[vdW-DF3-opt2] Ge1 Si1 Ti1 Zr1 (Pm) (remark: doubtful: it includes the strain energy of another functional's geometry): formation enthalpy = -0.76 eV per atom